Calculated properties

compound & space group & method & remark & top zone-centre optical mode [1/cm] \\
\hline
rhombohedral AgCo2Sb4 & R-3m & GGA-PBEsol & without LO-TO splitting & 210 \\
monoclinic Zn4CuPd & C2/m & PET-OMAD-S (machine-learned potential) & without LO-TO splitting & 216 \\